First-principles data

Q: What does WC give for Hf2SnNbO8 (Cmm2)?
A: The N(E) within ~0.4 eV of EF is 0.241 states/eV per atom.

Task: estimate the HSE06 result for BaMgPd2Al2 (P-3m1).
Answer: formation energy -0.73 eV atom⁻¹

Q: What does PBEsol give for Hf2PdCu2 (I4/mmm)?
A: The ρ is 12.36 g/cm^3, the nearest-neighbor distance averaged over all atoms is 2.680 Å, the a is 3.216 Å, the c-axis lattice parameter is 15.34 Å and the avg. NN distance at the Hf site (14 neighbors) is 2.953 Å.

Task: estimate the SG4 result for LaHf2Ga2 (I4/mmm).
Answer: mean atomic volume 22.5 A^3/atom

Q: What does PBEsol give for HfTi5W2Zn4 (I4/mmm)?
A: The computed bandgap is 0.00 eV.

Q: What does PBEsol give for Au2Pd2In (C2/m) (on the lattice of Au2Cu2In)?
A: The electron-phonon coupling parameter is 0.179 and the electron mean free path at 300 K is 24.89 nm.

Q: What does LAK give for ZrTi2Se6 (P-3m1) (-3.6% uniaxial strain along [1-100])?
A: The N(E) within ~0.2 eV of EF is 0.145 states/eV per atom.

Task: estimate the PET-MAD-S 1.6 (machine-learned potential) result for MgCu2ZnGa2 (P-3m1).
Answer: lowest Γ-point phonon frequency excluding acoustic modes (imaginary reported as negative) 65.54 cm⁻¹

Q: What does HSE06 give for VRu2Zn (P4/mmm) (at 4 gigapascals)?
A: The lowest Γ-point phonon frequency excluding acoustic modes (imaginary reported as negative) is 107.5 cm⁻¹.

Task: estimate the r2SCAN result for Cd5Se3Te2 (C2/m).
Answer: mean atomic volume 25.1 A^3/atom

Q: What does r2SCAN give for In4GaP4Bi (Imm2) (remark: without LO-TO splitting)?
A: The highest Γ-point phonon frequency is 328 cm⁻¹.

Task: estimate the AM05 result for YPd6Si (P4/mmm).
Answer: formation energy -0.66 eV atom⁻¹

Task: estimate the PET-OMat-S (machine-learned potential) result for Ba3SrAg4Se6 (Cm) (remark: without LO-TO splitting).
Answer: highest Γ-point phonon frequency 163 cm⁻¹

Task: estimate the LDA result for K2AsF5 (I4mm).
Answer: lowest Γ-point phonon frequency excluding acoustic modes (imaginary reported as negative) 61.78 cm⁻¹, average electronic part of the relative permittivity 2.336, directionally averaged long-wavelength refractive index 1.528 and refractive index difference ne − no -0.062

Q: What does PET-OMat-S (machine-learned potential) give for La2AgSn (Fm-3m)?
A: The formation energy is -0.56 eV atom⁻¹.

Q: What does PET-MAD-S 1.6 (machine-learned potential) give for NaBrCl2 (R-3m) (remark: doubtful: it relaxed to a cell whose proportions differ from the given one's by over 8%)?
A: The mean atomic volume is 26.5 A^3/atom.